DFT results

1. initially bare InP(110), after adsorbing 16.3 Br per nm², removal of one surface atom as InBr3(g), 1.47 nm² cell: RPBE//r²SCAN+rVV10 (remark: not checked against measurements; a lower structure may exist; a rebuilt layer, which a real surface needn't reach; an upper bound) removal energy (at the easiest site found, with any ligands taken from the surface) -1.19 eV
2. Ge(110) terminated with 1 ML H (one per top Ge atom) and carrying an extra 8.8 H/nm², removal of one surface atom as GeH3(g), simulation cell with a 1.36 nm² cross-section parallel to the surface: rev-vdW-DF2//r²SCAN+rVV10 (remark: not checked against measurements; a rebuilt layer, which a real surface needn't reach; an upper bound) removal energy (at the easiest site found, with any ligands taken from the surface) 2.53 eV
3. amorphous Si2N2O with 1.7 NH2/nm², 3.4 OH/nm² and 3.4 NH/nm², after uptake of 6.8 HF/nm², removal of one surface atom as NH3(g), simulation cell with a 1.18 nm² cross-section parallel to the surface: rev-vdW-DF2//r²SCAN+rVV10 (remark: not checked against measurements; a rebuilt layer, which a real surface needn't reach; an upper bound; one patch of a glass that a learned potential made; the starting surface has a lower form) removal energy (at the easiest site found, with any ligands taken from the surface) 0.57 eV
4. initially bare ZrN(100), after adsorbing 7.2 F per nm², removal of one surface atom as ZrF(g), 0.84 nm² cell: rev-vdW-DF2//r²SCAN+rVV10 (remark: not checked against measurements; an upper bound) removal energy (at the easiest site found, with any ligands taken from the surface) 8.01 eV
5. Cl-covered Si(111) at 15.6 Cl atoms/nm², starting from the clean (2×2) reconstruction with adatoms and rest atoms, removal of one surface atom as SiCl2(g), simulation cell with a 1.53 nm² cross-section parallel to the surface: r²SCAN+rVV10 (remark: not checked against measurements; a rebuilt layer, which a real surface needn't reach; an upper bound) removal energy (at the easiest site found, with any ligands taken from the surface) 1.62 eV
6. 4H-SiC(000-1):H (one H per top C atom) following adsorption of 6.1 H per square nanometre, removal of one surface atom as CH4(g), simulation cell with a 0.98 nm² cross-section parallel to the surface: r²SCAN+rVV10 (remark: not checked against measurements; a rebuilt layer, which a real surface needn't reach; an upper bound; on the hexagonally stacked one of this polytype's two terraces) removal energy (at the easiest site found, with any ligands taken from the surface) 3.70 eV
7. Si0.5Ge0.5(100)-(2×1) precovered with 1 ML Cl (one per dimer atom), after adsorptive uptake of 13.1 O/nm², removal of one surface atom as GeCl2(g), simulation cell with a 1.23 nm² cross-section parallel to the surface: HSE06//r²SCAN+rVV10 (remark: not checked against measurements; a rebuilt layer, which a real surface needn't reach; an upper bound; one random arrangement of the alloy) removal energy (at the easiest site found, with any ligands taken from the surface) 1.66 eV
8. initially bare bixbyite In2O3(111), after adsorbing 6.8 HCl per nm², removal of one surface atom as H2O(g), 1.78 nm² cell: HSE06//r²SCAN+rVV10 (remark: not checked against measurements; a rebuilt layer, which a real surface needn't reach; an upper bound) removal energy (at the easiest site found, with any ligands taken from the surface) 1.22 eV
9. F-substituted (4.3 N per nm², 3 F per N removed) AlN(10-10) with one F atop each top Al and one H atop each top N, removal of one surface atom as AlF3(g), simulation cell with a 0.93 nm² cross-section parallel to the surface: RPBE//r²SCAN+rVV10 (remark: not checked against measurements; a rebuilt layer, which a real surface needn't reach; an upper bound) removal energy (at the easiest site found, with any ligands taken from the surface) 1.79 eV
10. Br-substituted TiO2-terminated tetragonal SrTiO3(001), initially bare, with 5.0 O per nm² each swapped for 2 Br, removal of one surface atom as SrBr2(g), simulation cell with a 1.21 nm² cross-section parallel to the surface: RPBE//r²SCAN+rVV10 (remark: not checked against measurements; a rebuilt layer, which a real surface needn't reach; an upper bound) removal energy (at the easiest site found, with any ligands taken from the surface) 0.30 eV
11. GaN(0001), with NH2 on three in four of the top Ga atoms and NH3 on the rest, after adsorbing 5.7 HF per nm², removal of one surface atom as NH3(g), 1.05 nm² cell: rev-vdW-DF2//r²SCAN+rVV10 (remark: not checked against measurements; an upper bound; the polar slab has an unscreened field) removal energy (at the easiest site found, with any ligands taken from the surface) 0.37 eV
12. initially bare Ag(100), after adsorbing 6.0 O per nm², removal of one surface atom as AgO(g), 1.33 nm² cell: RPBE//r²SCAN+rVV10 (remark: not checked against measurements; an upper bound) removal energy (at the easiest site found, with any ligands taken from the surface) 2.55 eV
13. initially bare W(110), after adsorbing 10.6 Br per nm², removal of one surface atom as WBr(g), 0.85 nm² cell: r²SCAN+rVV10 (remark: not checked against measurements; an upper bound) removal energy (at the easiest site found, with any ligands taken from the surface) 8.02 eV
14. F-adsorbed Au(111) (θ = 3.4 F/nm², initially adsorbate-free surface), removal of one surface atom as AuF(g), simulation cell with a 0.87 nm² cross-section parallel to the surface: r²SCAN+rVV10 (remark: not checked against measurements; an upper bound) removal energy (at the easiest site found, with any ligands taken from the surface) 4.06 eV
15. O-adsorbed Ir(100) (θ = 27.2 O/nm², initially adsorbate-free surface), removal of one surface atom as Ir(g), simulation cell with a 1.18 nm² cross-section parallel to the surface: rev-vdW-DF2//r²SCAN+rVV10 (remark: not checked against measurements; a rebuilt layer, which a real surface needn't reach; an upper bound) removal energy (at the easiest site found, with any ligands taken from the surface) 7.49 eV
16. initially bare diamond(100), with symmetric dimers (2×1), after adsorbing 7.9 HF per nm², removal of one surface atom as CF4(g), simulation cell with a 1.01 nm² cross-section parallel to the surface: HSE06//r²SCAN+rVV10 (remark: not checked against measurements; an upper bound; r2SCAN+rVV10's magnetism here may be an artefact) removal energy (at the easiest site found, with any ligands taken from the surface) 8.27 eV